r2SCAN gives Sr2ZnMnO2S2 (P3m1) (at 300 K) a 50% thermal conductivity accumulation frequency of 57 cm⁻¹ and a 90% thermal conductivity accumulation frequency of 136 cm⁻¹.
r²SCAN+U+rVV10 predicts that O1-CoO2 (P-3m1) (at 600 K) has a 50% thermal conductivity accumulation frequency of 152 cm⁻¹ and a 90% thermal conductivity accumulation frequency of 353 cm⁻¹.
r2SCAN predicts that Al5O3N3 (Pmm2) (at 300 K) has a 50% thermal conductivity accumulation frequency of 146 cm⁻¹ and a 90% thermal conductivity accumulation frequency of 333 cm⁻¹.
r2SCAN gives clinopyroxene CaMgGe₂O₆ (temp. 600 K) a 50% thermal conductivity accumulation frequency of 73 cm⁻¹ and a 90% thermal conductivity accumulation frequency of 253 cm⁻¹.
r2SCAN predicts that CaSi2B2O8 (Pnma) (at 300 K) has a 50% thermal conductivity accumulation frequency of 80 cm⁻¹ and a 90% thermal conductivity accumulation frequency of 268 cm⁻¹.
r2SCAN gives wadsleyite-type zinc orthosilicate (temp. 600 K) a 50% thermal conductivity accumulation frequency of 67 cm⁻¹ and a 90% thermal conductivity accumulation frequency of 318 cm⁻¹.
r²SCAN+U predicts that Co1 O4 V1 (Cmcm, orthorhombic) (temp. 600 K) has a 50% thermal conductivity accumulation frequency of 103 cm⁻¹ and a 90% thermal conductivity accumulation frequency of 283 cm⁻¹.
r2SCAN predicts that Cr3 Mg2 S8 Sc1 (R-3m, rhombohedral) (temp. 600 K) has a 50% thermal conductivity accumulation frequency of 58 cm⁻¹ and a 90% thermal conductivity accumulation frequency of 157 cm⁻¹.
r²SCAN+U predicts that Bi1 Ni2 O6 Sc1 (R3, rhombohedral) (temp. 300 K) has a 50% thermal conductivity accumulation frequency of 55 cm⁻¹ and a 90% thermal conductivity accumulation frequency of 106 cm⁻¹.
r²SCAN+rVV10 gives Ba6 O1 P3 (Cmc2₁, orthorhombic) (temp. 300 K) a 50% thermal conductivity accumulation frequency of 26 cm⁻¹ and a 90% thermal conductivity accumulation frequency of 69 cm⁻¹.
r2SCAN predicts that Al1 Au1 Cr4 S8 (F-43m, cubic) (temp. 600 K) has a 50% thermal conductivity accumulation frequency of 51 cm⁻¹ and a 90% thermal conductivity accumulation frequency of 217 cm⁻¹.
r²SCAN+U gives F5 Mg1 Mn1 (P-1, triclinic) (temp. 300 K) a 50% thermal conductivity accumulation frequency of 72 cm⁻¹ and a 90% thermal conductivity accumulation frequency of 291 cm⁻¹.
r2SCAN gives Ac2 O5 Pt1 Ra1 (P4/mbm, tetragonal) (temp. 300 K) a 50% thermal conductivity accumulation frequency of 61 cm⁻¹ and a 90% thermal conductivity accumulation frequency of 252 cm⁻¹.
r2SCAN gives Al1 F1 O4 S1 (C2/c, monoclinic) (temp. 600 K) a 50% thermal conductivity accumulation frequency of 134 cm⁻¹ and a 90% thermal conductivity accumulation frequency of 466 cm⁻¹.
r²SCAN+U gives Fe1 O4 Os1 (I4₁md, tetragonal) (temp. 300 K) a 50% thermal conductivity accumulation frequency of 74 cm⁻¹ and a 90% thermal conductivity accumulation frequency of 169 cm⁻¹.
r2SCAN predicts that Ba2 Bi2 O5 (P2₁/c, monoclinic) (temp. 300 K) has a 50% thermal conductivity accumulation frequency of 37 cm⁻¹ and a 90% thermal conductivity accumulation frequency of 281 cm⁻¹.